Simulation summary

At the HSE06 hybrid DFT level, the (11-20) surface of BaHfAs2 (space group R-3m) (8.0 Å film) shows a computed smallest direct gap of 0.784 eV.

At the DFT-LDA level, a (100) slab of KLiZnTe2 (space group C2/m) (18.0 Å thin film) shows a computed smallest direct gap of 1.534 eV.

At the GGA-PBEsol level, Tl2TiO3 (space group Pnma) (remark: doubtful: the cells may differ in a second way, such as a distortion that only some of them made, so their differences needn't come from the stated change) shows a computed smallest direct gap of 1.164 eV.

According to HSE06 hybrid DFT, a (11-20) slab of LaYAsSb (space group R3m) (4.3 Å thin film) has a computed smallest direct gap of 1.517 eV.